Computed values

CoB2O4 in C2/c, spins up-down-up-down / PBEsol+U (remark: doubtful: the cells may be in different spin or electronic states, so their differences needn't come from the stated change) / energy relative to the parallel start: -228.5 meV per Co atom